Q: What does GGA-PBEsol give for LiNbO3-type zinc metagermanate (space group R3c, rhombohedral) ((0001) biaxial strain, ε_∥ = +2%, ε_⊥ = 0)?
A: The mean nearest-neighbor separation is 1.925 Å, the shortest bond length from O to its first coordination sphere is 1.903 Å and the largest O–ligand distance in the first coordination shell is 2.014 Å.

Task: estimate the GGA-PBE result for tetragonal Cr2HfCN2 (space group I4/mmm, tetragonal) ([110], [001] shear strain component = +2.25%) (remark: not the ground state).
Answer: mean nearest-neighbor separation 2.053 Å, shortest bond length from N to its first coordination sphere 1.991 Å and largest N–ligand distance in the first coordination shell 2.241 Å

Q: What does PBE+D3(BJ) give for monoclinic TaWMo2Se8 (space group Cm, monoclinic) (+2.25% [001] uniaxial strain, lateral dimensions fixed)?
A: The mean nearest-neighbor separation is 2.547 Å, the shortest bond length from Mo to its first coordination sphere is 2.540 Å and the largest Mo–ligand distance in the first coordination shell is 2.562 Å.

Q: What does GGA-PBEsol give for rhombohedral ordered CdS0.5Se0.5 (space group R-3m, rhombohedral) (keeping the Sn2SSe lattice)?
A: The mean nearest-neighbor separation is 2.912 Å and the average of the 6 shortest interatomic distances from the Cd site is 2.922 Å.

Task: estimate the GGA-PBE result for cubic titanium orthosilicate (TiSiO4) (space group F-43m, cubic) (keeping the ZrSiO4 lattice).
Answer: mean nearest-neighbor separation 1.728 Å and average of the 4 shortest interatomic distances from the Ti site 1.890 Å

Task: estimate the GGA-PBEsol result for orthorhombic IrCoAl4 (space group Cmmm, orthorhombic) (+1.5% [100] uniaxial strain, lateral dimensions fixed).
Answer: mean nearest-neighbor separation 2.485 Å, shortest bond length from Ir to its first coordination sphere 2.506 Å and largest Ir–ligand distance in the first coordination shell 2.749 Å

Task: estimate the GGA-PBEsol result for rhombohedral NbTiN2 (space group R3m, rhombohedral) (keeping the HfTiN2 lattice).
Answer: mean nearest-neighbor separation 2.020 Å and average of the 4 shortest interatomic distances from the Nb site 2.070 Å

Q: What does GGA-PBEsol give for cubic ScNi2 (space group Fd-3m, cubic) ([110], [001] shear strain component = +3.6%)?
A: The mean nearest-neighbor separation is 2.517 Å, the shortest bond length from Sc to its first coordination sphere is 2.780 Å and the largest Sc–ligand distance in the first coordination shell is 2.974 Å.

Task: estimate the GGA-PBEsol result for trigonal ordered Ge0.5Si0.5C (space group P3m1, trigonal) ((0001) biaxial strain, ε_∥ = +2%, ε_⊥ = 0).
Answer: mean nearest-neighbor separation 1.933 Å, shortest bond length from Ge to its first coordination sphere 1.973 Å and largest Ge–ligand distance in the first coordination shell 2.005 Å

Task: estimate the PBE+D3(BJ) result for I-aurous bromide ([001], [100] shear strain component = +2.4%).
Answer: mean nearest-neighbor separation 2.438 Å, shortest bond length from Br to its first coordination sphere 2.435 Å and largest Br–ligand distance in the first coordination shell 2.441 Å

Q: What does r²SCAN give for AlNbO4 (space group P-4m2) (on the lattice of ScNbO4)?
A: The mean nearest-neighbor separation is 1.934 Å and the average of the 4 shortest interatomic distances from the Al site is 1.940 Å.

Q: What does r²SCAN give for cubic Ca2AlBiO6 (space group Fm-3m, cubic) (keeping the Sr2AlBiO6 lattice)?
A: The mean nearest-neighbor separation is 2.105 Å and the average of the 12 shortest interatomic distances from the Ca site is 2.813 Å.